Within r2SCAN, the Al2GaV5(100) surface [I4/mmm, no. 139] (5.5 Å film) is found to have a density of states within about 0.2 eV of the Fermi energy of 0.887 states/eV per atom.

Within optB88-vdW, the Ni4PdPt3(110) surface [P4mm, no. 99] (9.5 Å film) is found to have a density of states within about 0.2 eV of the Fermi energy of 1.581 states/eV per atom, a degree of spin polarisation around EF of -56.08 % and a maximum local spin moment of 0.806 μ_B.

Within PBEsol, Ca2MgPt2 [Immm] is found to have a density of states within about 0.2 eV of the Fermi energy of 0.413 states/eV per atom.

Within HSE12s, a (110) film of NbTi (about 10 Å thick, with Al for the outermost Nb) is found to have a density of states within about 0.2 eV of the Fermi energy of 0.845 states/eV per atom.

the WNb3CN3(11-20) surface [P3m1, no. 156] (4.4 Å film) was studied in HSE12s, where its density of states within about 0.2 eV of the Fermi energy equals 0.568 states/eV per atom.

Within HSE06, the Sn2Ta(0001) surface [P6_222, no. 180] (4.9 Å film) is found to have a density of states within about 0.2 eV of the Fermi energy of 0.590 states/eV per atom.

the Al4Mn(110) surface [I4/m, no. 87] (4.4 Å film) was studied in PBEsol+SOC, where its density of states within about 0.2 eV of the Fermi energy equals 0.507 states/eV per atom, its maximum local spin moment equals 2.230 μ_B and its maximum on-site orbital magnetic moment (absolute value) equals 0.020 μ_B.

Within HSE06, the GaCuPdCa(11-20) surface [R3m, no. 160] (12.8 Å film) is found to have a density of states within about 0.2 eV of the Fermi energy of 0.409 states/eV per atom.